Computed values

Within HSE06 on r2SCAN geometries, an O atom (bonded to 4 In; to 3 In without the defect; 3.97 Å from the defect) at interstitial H (charge -1; as a hydroxyl; nearest metals In at 2.4 Å, In at 2.5 Å, In at 2.7 Å, In at 2.9 Å and In at 2.9 Å) in non-crystalline In$_2$O$_3$ (remark: such values missed their lab check; a learned potential made the glass; it may ionize in a larger cell; metals trap two of the electrons, and in HSE06 such forms are almost never as stable as charge +1; includes a lasting rearrangement of the glass) is found to have a ¹⁷O QCC (C_Q) of 3.59 MHz. Within PBEsol (partly with r2SCAN force constants) + T-matrix and Boltzmann transport, the point defect Cd$_{\mathrm{C}}$ in 4H-carborundum [P6$_3$mc] (4H phase, C h-site, charge q = 0, 2 unpaired spins, isotropic average) (remark: the same calculation in r2SCAN missed its lab check; leaves out scattering by the defect's spin or reorientation; from a small supercell, whose images affect the defect strongly) is found to have a critical defect density n$_c$ for a 10% loss of lattice thermal conductivity (LTC) at 300 K of 1.6e+18 cm⁻³ and a critical defect density n$_c$ for a 50% loss of lattice thermal conductivity (LTC) at 300 K of 2.5e+19 cm⁻³. Within TASK, interstitial-type O defect near the boundary of non-crystalline ZrO$_2$ on non-crystalline Al$_2$O$_3$ (5.3 Å deep in the amorphous ZrO$_2$ measured from interface #1, number of Zr bonds 3 for charge +2 e and 3 for charge -2 e) (remark: one site in one model; the glass itself may hold the carrier; the defect moves or rebonds away from this site; not converged with the cell's size; its depth differs with its charge; the same calculation in HSE06 missed its lab check) is found to have an E$_t$ − E$_v$ (+2/0), a-ZrO$_2$ of 0.20 eV. Within ωB97M-V//ωB97X-D3(BJ), the product complex of the gas-phase ligand exchange Ni(acac)2 + AlI3 → Ni(acac)I + Al(acac)I2 (triplet; acac: acetylacetonate) (remark: not checked against measurements; a ground state's spin is unsure) is found to have an enthalpy change from the free reactants at 298 K of -219.3 kJ mol⁻¹. Within rev-vdW-DF2//r2SCAN+rVV10, the reaction SiH2Cl2(g) → SiH2Cl* + Cl* (dissociative adsorption; SiH2Cl goes to the Al rest atom and Cl to the Al adatom) at an adatom and the nearest rest atom (bare Al and bare Al) on AlN(0001)-2x2 (clean, with Al adatoms) (1.00 nm² supercell) (remark: not checked against measurements; other bonds change too; the product isn't quite the equation's) is found to have a relative energy of the product (non-interacting reactants taken as zero) of -3.40 eV. Within optB88-vdW//rev-vdW-DF2, atomic O adsorbed on Si-terminated MnP-type RhSi(011) (axes b < a < c) precovered with 15.2 Si per nm² (surface cell area 1.58 nm²) (remark: the same calculation in rev-vdW-DF2 missed its lab check on clean surfaces) is found to have a formation energy relative to H$_2$O(g) and H$_2$(g) of -1.29 eV and an adsorption energy difference from the bare surface (positive if weaker) of -1.30 eV. Within r²SCAN, an O monovacancy close to the am-SiO$_2$/beta-Ga$_2$O$_3$($\bar{2}$01) heterointerface (1.0 Å into the β-Ga2O3 from interface 1, at a site bonded to 3 Ga + 1 Si, Fermi level at the VBM of β-Ga2O3, against O2 molecules) (remark: one site in one model; not checked against measurements) is found to have a formation energy of the +1 charge state of 3.68 eV and a formation energy of the 0 charge state of 6.22 eV. Within HSE06 on r2SCAN geometries, an In atom (bonded to 6 O; 3.88 Å from the defect) at an O vacancy (charge 0; the missing O was bonded to 1 In and 2 Ga; nearest metals Ga at 1.6 Å, In at 1.7 Å, Ga at 1.9 Å, Ga at 3.0 Å and Ga at 3.4 Å) in non-crystalline In-Ga oxide of metal composition In:Ga = 1:2 (remark: such values missed their lab check, which had only other elements; a learned potential made the glass) is found to have a C_Q (e²qQ/h) of ¹¹⁵In of -267 MHz. Within r2SCAN+rVV10 with HSE06 band edges, the point defect Be$_{\mathrm{Bi}}$ in BiSbTe$_3$ [P2/m] (ordered alloy, under the most favorable growth conditions for the defect, Δμ_Be = -0.92 eV and Δμ_Bi = -0.67 eV relative to the elemental phases) (remark: an unsure finite-size correction; not checked against measurements) is found to have a defect formation energy at the valence band maximum (q = +1) of 1.45 eV, a defect formation energy at the valence band maximum (q = -1) of 0.97 eV and a formation energy with the Fermi level at midgap of 0.67 eV. Within r2SCAN on PBEsol geometries, non-crystalline Mo$_{45}$N$_{30}$O$_{25}$ (formed by rapid cooling of the melt) (remark: a learned potential made the glass) is found to have an approximate Mo share of the PDOS at E$_F$ of 88 %, an approximate N share of the PDOS at E$_F$ of 6 % and an approximate O share of the PDOS at E$_F$ of 6 %. gaseous CoCl2(NH3) (name: amminedichlorocobalt) was studied in binary-encounter-Bethe (BEB) theory on G0W0 levels//ωB97X-D3(BJ) (remark: not checked against measurements), where its total electron-impact ionization cross section at 10 eV equals 0.00110 Å², its total electron-impact ionization cross section at 12 eV equals 0.501 Å², its total electron-impact ionization cross section at 15 eV equals 2.21 Å², its total electron-impact ionization cross section at 20 eV equals 4.90 Å², its total electron-impact ionization cross section at 30 eV equals 8.80 Å² and its total electron-impact ionization cross section at 50 eV equals 12.2 Å². the •Ga≡N3 defect near the interface of SiO$_2$ on polar-face Al$_{0.25}$Ga$_{0.75}$N (0.6 Å into the Al0.25Ga0.75N from interface 1, the metal face, (0001), of Al0.25Ga0.75N against SiO2, total charge 0, reaction: among the atoms of Ga• + HCl, a step that breaks Ga-Cl, Ga-H, Ga-O and Cl-H and forms Al-Cl and O-H) was studied in HISS (remark: one path at one site in one model; not checked against measurements), where its energy change from the isolated neutral dangling bond and gaseous HCl to the initial state equals -0.29 eV and its formation energy of the final state from the neutral dangling bond and gas-phase HCl equals -1.28 eV. an extra W atom in amorphous Zr2Al2O7 (charge +4, Fermi level at mid-gap, mean over cells' lowest sites) was studied in PBEsol on r2SCAN geometries (remark: not checked against measurements; a learned potential made the glass), where its formation energy in the W-rich limit (bulk W reference) equals 1.88 eV and its formation energy with μ_W set to the energy of an isolated W atom equals -7.27 eV. A Zn atom (bonded to 3 O; 3.91 Å from the defect) at an O vacancy holding one H (charge -1; as H on metal; the missing O was bonded to 4 Zn; nearest metals Zn at 1.6 Å, Zn at 1.8 Å, Zn at 1.8 Å, Zn at 2.5 Å and Zn at 3.4 Å) in non-crystalline Ga-Zn oxide of metal composition Ga:Zn = 1:5 was studied in HSE06 on r2SCAN geometries (remark: such values missed their lab check; a learned potential made the glass; metals trap two of the electrons, and in HSE06 such forms are almost never as stable as charge +1), where its ⁶⁷Zn quadrupolar coupling constant C_Q equals 50.3 MHz. Random substitution of aluminum by titanium in rhodium aluminide (RhAl) [Pm$\bar{3}$m] (concentration 6% on the aluminum sublattice, 2.8 per 100 sites overall) was studied in GGA-PBEsol, where its electronic density of states at the Fermi energy, N(E$_F$) equals 0.30 states/(eV atom). Cl* on Ni-terminated delta-Ni$_2$Si(100), axes b < a < c, pre-covered by 5.7 I*/nm² (surface cell area 1.05 nm²) was studied in r2SCAN+rVV10//rev-vdW-DF2 (remark: the same calculation in rev-vdW-DF2 missed its lab check on clean surfaces), where its binding energy to the surface (negative if bound) equals -3.45 eV and its adsorption energy difference from the bare surface (positive if weaker) equals 0.24 eV.